Simulation summary

| Crystal | Space group | Case | Method | Remark | EA [eV] | lab value |
|---|---|---|---|---|---|---|
| KO4Cl | - | film, in (001) orientation,, approximately 7 Å thick, with S on the outermost O sites | HSE06@PBE | - | 3.28 | - |
| TaNbO5(010) surface | Cm | thickness t = 3.9 Å | DFT-PBE | - | 3.97 | - |
| MgIn2HfO6(11-20) surface | P-3m1 | thickness t = 7.0 Å | DFT-PBEsol | - | 4.04 | - |
| rhombohedral Sb2Se3 | R-3m | two-dimensional crystal, thickness 1 layer | r²SCAN+D3(BJ) | - | 4.78 | Sb2Se3 (Pnma): electron affinity = 4.15 eV |
| chalcopyrite BeSiAs2 | I-42d | (110) surface, 3.8 Å film | DFT-PBEsol | - | 4.40 | - |
| In2AlNAs2 | Imm2 | (100) surface, 3.8 Å film | DFT (r2SCAN) | - | 4.14 | - |
| CsKO(110) surface | F-43m | thickness t = 9.3 Å | HSE06@PBE | - | 1.03 | - |
| CsCl(110) surface | Pm-3m | thickness t = 16.8 Å | DFT (LDA) | - | 1.09 | - |
| alpha-quartz SiO2(0001) surface | - | thickness t = 9.1 Å | DFT-PBE | - | 4.20 | SiO2 (phase not stated): electron affinity = 0.9 eV |
| CaMgGe | F-43m | (110) surface, 9.6 Å film | DFT (r2SCAN) | - | 2.69 | - |
| Ga4SeS3 | Cm | sheet, 1 layer | PBE0@PBE | doubtful | 3.06 | - |
| In3Al2GaSe6 | - | two-dimensional crystal | DFT (r2SCAN) | doubtful | 4.24 | - |